{"compound": "GaInNb4B2", "space_group": "P-6m2", "system": "Hg(Ga), 1 out of 4", "method": "r²SCAN", "unit-cell edge length a [angstrom]": 3.228, "c-axis length [angstrom]": 14.20, "avg. dopant–NN distance (6 neighbors) [angstrom]": 2.906, "volume change per atom [%]": 1.138}